DFT results

r2SCAN+U predicts that La2CuTiO6 (No. 14) has a computed direct band gap of 1.84 eV.